Within DFT-r2SCAN, a Sn dopant on an In site (next to 1 As and 3 P) in In3NPAs (P3m1) (5.56% Sn substitution) is found to have an a of 4.022 Å, a lattice parameter c of 19.78 Å, an average distance from the impurity site to the 4 nearest atoms of 2.531 Å and a change in cell volume per atom of 0.649 %.